| crystal | space group | case | theory | N(E) within ~0.4 eV of EF [states/eV per atom] |
|---|---|---|---|---|
| RuCo2PtAl4 | R-3m | neutral Co vacancy, 32-atom cell | r2SCAN+rVV10 | 0.339 |